First-principles data

At the RPBE ΔSCF on r2SCAN+rVV10 geometries level, a surface Ni atom (bonded to 4 Si, and to C of the adsorbate; 0.2 Å above the adsorbate-free surface's top heavy atom) beside reacted Cr(CO)6 (split into C5CrO5 (on Ni and Si) and CO (on Ni)) on clean (010)-oriented NiSi surface (Pnma convention, b shorter than a and c) (coverage 0.89 per nm²) (remark: its lab check passed, but had no case like this; the thin slab distorts; the surface is metastable, as it has a lower form; its calibration, in a metal, may not carry over; other products may be lower) shows a BE(Ni 2p3/2) relative to the Fermi edge with single-line experimental calibration of 853.69 eV.

According to PBEsol ΔSCF on r2SCAN+rVV10 geometries, a surface Ni atom (bonded to H, 6 Al and 4 Ni, and to Al of the adsorbate; level with the adsorbate-free surface's top heavy atom) beside intact adsorbed AlHMe2 on pristine NiAl (110) facet (coverage 1.08 per nm²) (remark: its lab check passed, but had no case like this; partly dissociated, with a bond stretched by over 18%) has a BE(Ni 2p3/2) relative to the Fermi edge with single-line experimental calibration of 853.21 eV and a binding energy offset of the nickel 2p3/2 photoemission peak from the substrate's own peak of 0.34 eV.